At the DFT-PBEsol level, V/N co-substituted polar orthorhombic ZrO2, V at 3.12% of the cation sublattice and N at 1.56% of the anion sublattice (stress-free, one quasi-random Zr31VO63N cell, lowest unconstrained path found for polarization reversal in 32 formula units) (remark: not checked against measurements) shows a polarization switching barrier of 30.0 meV per formula unit.
At the DFT-r2SCAN level, La,Ta-codoped polar orthorhombic ZrO2 (Pca2₁) with 6.25% La and 6.25% Ta on the cation sites ((001) film at +2% biaxial strain, one quasi-random Zr28La2Ta2O64 cell, lowest unconstrained path found for polarization reversal in 32 formula units) (remark: not checked against measurements; the path passes a structure below both polar states; its saddle is one of uniform reversal) shows a polarization switching barrier of 0.2 meV per formula unit.
At the DFT (LDA) level, GaN (wurtzite), Be content 4.17% and Ti content 4.17% of cation sites (stress-free, one quasi-random Ga44Be2Ti2N48 cell, uniform polarization reversal through the layered hexagonal structure) (remark: not checked against measurements) shows a polarization switching barrier of 429.6 meV per formula unit, an energy difference between the reversed and initial states at fixed dopant positions of -0.9 meV per formula unit and a c-axis spontaneous polarization, half the polarization change on switching of 136.9 μC/cm².
According to r²SCAN+rVV10, wurtzite Al0.75Sc0.25N with Si on 6.25% of the cation sites and compensating vacancies on 2.08% of the cation sites ((0001) film at 0% biaxial strain, one quasi-random Al32Sc12Si3N48 cell, uniform polarization reversal through the layered hexagonal structure) (remark: not checked against measurements) has a polarization switching barrier of 285.3 meV per formula unit, an energy difference between the reversed and initial states at fixed dopant positions of -0.8 meV per formula unit and a c-axis spontaneous polarization, half the polarization change on switching of 116.6 μC/cm².
According to HSE06 on r²SCAN+rVV10 geometries, AlN (wurtzite), Mg content 37.5% and Mo content 12.5% of cation sites (stress-free, one quasi-random Al24Mg18Mo6N48 cell, lowest unconstrained path found for polarization reversal in 48 formula units) (remark: not checked against measurements; an electronic state is unsure; a structure has almost no gap, so the k-mesh may be too coarse; the saddle is unconfirmed; a structure wasn't relaxed in its final electronic state; sensitive to the k-mesh or electronic state) has a polarization switching barrier of 36.9 meV per formula unit.
At the DFT (LDA) level, the polar Pca2₁ phase of ZrO2 with 6.25 cat.% Nd and compensating vacancies on 1.56% of O sites ((001) film at +2% biaxial strain, one quasi-random Zr30Nd2O63 cell, uniform polarization reversal through the tetragonal structure) (remark: not checked against measurements; the tetragonal structure is distorted) shows a polarization switching barrier of 39.4 meV per formula unit, an energy difference between the reversed and initial states at fixed dopant positions of 23.6 meV per formula unit and a c-axis spontaneous polarization, half the polarization change on switching of 44.1 μC/cm².
At the HSE06 on r²SCAN+rVV10 geometries level, Ba,W-codoped polar orthorhombic Hf0.5Zr0.5O2 (Pca2₁) with 6.25% Ba and 6.25% W on the cation sites (stress-free, one quasi-random Hf14Zr14Ba2W2O64 cell, uniform polarization reversal through the tetragonal structure) (remark: not checked against measurements; the tetragonal structure is distorted) shows a polarization switching barrier of 9.5 meV per formula unit.
According to HSE06 on r²SCAN+rVV10 geometries, Co-doped wurtzite ZnO with Co on 16.7% of cation sites (stress-free, one quasi-random Zn40Co8O48 cell, uniform polarization reversal through the layered hexagonal structure) (remark: not checked against measurements; a structure has almost no gap, so the k-mesh may be too coarse; an electronic state is unsure) has a polarization switching barrier of 135.3 meV per formula unit.
According to DFT-PBEsol, wurtzite GaN with Gd on 33.3% of the cation sites ((0001) film at -2% biaxial strain, one quasi-random Ga32Gd16N48 cell, lowest unconstrained path found for polarization reversal in 48 formula units) (remark: not checked against measurements) has a polarization switching barrier of 46.3 meV per formula unit.
At the HSE06 on r²SCAN+rVV10 geometries level, Si,Ti-codoped polar orthorhombic ZrO2 (Pca2₁) with 3.12% Si and 3.12% Ti on the cation sites (stress-free, one quasi-random Zr30SiTiO64 cell, uniform polarization reversal through the tetragonal structure) (remark: not checked against measurements; the polar phase is strongly distorted) shows a polarization switching barrier of 20.2 meV per formula unit.
According to DFT (LDA), wurtzite ZnO with Ce on 4.17% of the cation sites and compensating vacancies on 4.17% of the cation sites (stress-free, one quasi-random Zn44Ce2O48 cell, lowest unconstrained path found for polarization reversal in 48 formula units) (remark: not checked against measurements) has a polarization switching barrier of 60.4 meV per formula unit.
At the HSE06 on r²SCAN+rVV10 geometries level, AlN (wurtzite), Mg content 8.33% and V content 4.17% of cation sites (stress-free, one quasi-random Al42Mg4V2N48 cell, uniform polarization reversal through the layered hexagonal structure) (remark: not checked against measurements) shows a polarization switching barrier of 178.6 meV per formula unit.